Computed values

We ran DFT-r2SCAN on the Mg-Ni-Al compound MgNiAl5 in P2/m and found that its density is 3.20 g/cm³, its energy above competing phases is 20 meV/atom, its cohesive energy is 3.70 eV/atom and its states at Fermi level is 0.27 per eV per atom.
We ran r2SCAN+rVV10 on Zn2SiO4 in Pmn21 (no spin) and found that its density is 4.29 g/cm³ and its cohesive energy is 5.07 eV/atom. Experimentally, Zn2SiO4 (willemite, R-3) has a density of 4 g/cm³.
We ran DFT-r2SCAN on the cobalt germanide Co3Ge in Pm-3m and found that its density is 9.01 g/cm³, its energy above competing phases is 117 meV/atom, its cohesive energy is 4.43 eV/atom and its states at Fermi level is 0.63 per eV per atom.
When the zinc aluminum silicide ZnAl2Si2 in Cmcm is calculated with DFT-r2SCAN, the density is 3.30 g/cm³, the energy above competing phases is 50 meV/atom, the cohesive energy is 3.55 eV/atom and the states at Fermi level is 0.21 per eV per atom.
We ran r2SCAN+U on BaCoInO4 in P1 and found that its density is 6.65 g/cm³ and its energy above competing phases is 54 meV/atom.
When NbN2 in Cmce is calculated with DFT-r2SCAN, the density is 7.42 g/cm³, the cohesive energy is 5.90 eV/atom and the states at Fermi level is 0.149 per eV per atom.
When NaCaNi2Ti8N12 in C2/m is calculated with DFT-r2SCAN, the density is 4.93 g/cm³, the energy above competing phases is 80 meV/atom, the cohesive energy is 5.87 eV/atom and the states at Fermi level is 0.19 per eV per atom.
When the Ca-Nb-Ga compound CaNb6Ga in Cmcm is calculated with DFT-r2SCAN, the density is 6.87 g/cm³, the energy above competing phases is 39 meV/atom, the cohesive energy is 5.55 eV/atom and the states at Fermi level is 1.18 per eV per atom.
We ran r2SCAN+rVV10 on the palladium mercury telluride Pd3Hg5Te in Pnma and found that its density is 12.47 g/cm³, its cohesive energy is 2.37 eV/atom and its states at Fermi level is 0.31 per eV per atom.
We ran r2SCAN+rVV10 on CoCu2GeAs3 in P-1 and found that its density is 7.32 g/cm³, its energy above competing phases is 93 meV/atom, its cohesive energy is 3.87 eV/atom and its states at Fermi level is 0.19 per eV per atom.
We ran DFT-r2SCAN on BaYScZrO6 in R3 and found that its density is 5.48 g/cm³, its energy above competing phases is 75 meV/atom and its cohesive energy is 6.95 eV/atom.
We ran DFT-r2SCAN on the Y-Co-Ga compound YCoGa in Pnma and found that its density is 6.62 g/cm³, its energy above competing phases is 52 meV/atom, its cohesive energy is 4.35 eV/atom and its states at Fermi level is 0.59 per eV per atom.
We ran DFT-r2SCAN on the tungsten boride WB2 in R-3m and found that its density is 11.92 g/cm³, its cohesive energy is 7.13 eV/atom and its states at Fermi level is 0.107 per eV per atom. In the lab, WB2 (hexagonal) shows a density of 12.75 g/cm³.
We ran r2SCAN+rVV10 on Hg2GeBi4 in Pm and found that its density is 9.87 g/cm³, its energy above competing phases is 37 meV/atom, its cohesive energy is 2.21 eV/atom and its states at Fermi level is 0.15 per eV per atom.
We ran r2SCAN+rVV10 on the iron tantalum telluride FeTa2Te6 in C2/m and found that its density is 8.43 g/cm³, its energy above competing phases is 20 meV/atom, its cohesive energy is 4.37 eV/atom and its states at Fermi level is 0.30 per eV per atom.
When MoGa2B in Cmcm is calculated with DFT-r2SCAN, the density is 8.03 g/cm³, the energy above competing phases is 436 meV/atom, the cohesive energy is 4.22 eV/atom and the states at Fermi level is 0.45 per eV per atom.